When monoclinic Bi1 Br5 Sr4 [C2/m] is calculated with mBEEF, the harmonic mean of the directional hole effective masses is 0.574 m0. We ran r²SCAN on tetragonal C₈H₃₂N₄O₁₆P₄ [I4̄] (pressure: 4 GPa) and found that its harmonic mean of the directional hole effective masses is 5.608 m0.